Computed values

hydroxylated (0001) surface of α-quartz SiO₂ with 9.7 geminal silanol groups nm⁻², etch step (*O)2Si(OH)2 + HF(g) + HF(g) → (*O)2SiF(OH) + HF(g) + H2O(g) (HF replacing OH, with a second HF as the proton's relay), A = 1.44 nm² per surface cell by transition-state theory on RPBE//r²SCAN+rVV10 (remark: r2SCAN+rVV10 missed its lab check on barriers) => log10(k/s⁻¹) from the adsorbed state at 25 °C -5.3, log10(k/s⁻¹) from the adsorbed state at 250 °C 2.0, log10(k/s⁻¹) from the adsorbed state at 600 °C 5.9